revPBE0 predicts that Ga$_2$In$_5$PSb$_6$ in R3m has a calculated E$_g$ of 0.53 eV.